Calculations on NiAlGe in F-43m with HSE06 yield a calculated electronic band gap of 0.00 eV.
With r2SCAN, we obtain for Hf6IrCo in I4/mmm a net magnetization of 0.00 Bohr magnetons per atom.